| crystal | symmetry | method | electron effective mass m* [mₑ] |
|---|---|---|---|
| Ba2Ac2O4IBr | Amm2 | BEEF-vdW | 0.39 |